Formula & Space group & Case & Method & Result \\
\hline
Zn$_{7}$CdSe$_{8}$ & P3m1, #156 & - & hybrid DFT (HSE06) & computed VBM–CBM gap 1.98 eV \\
GeCl$_{3}$F$_{3}$Si & C2/m, #12 & - & r²SCAN+D3(BJ) & volume 23.1 Å³/atom \\
InRuMn$_{2}$N & P4/mmm, #123 & - & SevenNet-l3i5 (machine-learned potential) & elastic tensor component C$_{44}$ 38.08 GPa; isotropic Poisson ratio (VRH) 0.375; speed of sound (longitudinal, polycrystalline) 6.407 km/s; S-wave velocity of the polycrystalline material 2.868 km/s; θ$_{D}$ from the mean sound velocity 409.1 K \\
Hg$_{2}$MgSSe$_{2}$ & P3m1, #156 & - & DFT-PBEsol & E$_{form}$ -0.46 eV per atom \\
SnZrSe$_{2}$S$_{2}$ & P$\bar{4}$, #81 & biaxially strained by +2.4% in the (110) plane & DFT-PBEsol & hole conductivity effective mass (directional harmonic mean) 1.215 m_0; strain energy 2.517 meV atom⁻¹; average in-plane stress (tensile positive) 0.693 GPa \\
AgLa$_{2}$As$_{2}$O & C2/m, #12 & +0.8% [001] uniaxial strain & hybrid DFT (HSE06) & volume 22.4 Å³/atom \\
MoV$_{2}$O$_{8}$ & Cmm2, #35 & -0.75% [100] uniaxial strain & DFT-PBEsol & m$_{e}$* 0.98 m_0 \\
Sn$_{2}$InZn$_{2}$ & I4/mmm, #139 & - & PET-OMAD-S (machine-learned potential) & volume 22.7 Å³/atom \\